At the r2SCAN + T-matrix and Boltzmann transport level, Nb_C in 4H-SiC (4H, C(k) site, q = +2, 1 unpaired electron, off-center Nb, phonon-carrier scattering neglected, directionally averaged) (remark: this method missed its lab check on dopants that give free carriers; the defect's scattering is probably a little low; leaves out scattering by the defect's spin or reorientation) shows a defect density required to reduce the lattice thermal conductivity by 10% at 300 K of 1.4e+18 per cm³ and a defect density required to reduce the lattice thermal conductivity by 50% at 300 K of 2.8e+19 per cm³.
According to r2SCAN + T-matrix and Boltzmann transport, Mn_Al in wurtzite AlN [P6_3mc] (charge state 0, 4 unpaired spins, isotropic average) (remark: this method missed its lab check; leaves out scattering by the defect's spin or reorientation) has a defect density required to reduce the lattice thermal conductivity by 10% at 300 K of 4.5e+18 per cm³ and a defect density required to reduce the lattice thermal conductivity by 50% at 300 K of 7.5e+19 per cm³.